Calculated properties

formula	space group	method	result
Ag3RbO2	No. 119	r2SCAN	density 5.37 g/cm³; cohesive energy 2.91 eV/atom
TaCaF7	No. 74	HSE06	volume 23 Å³ per atom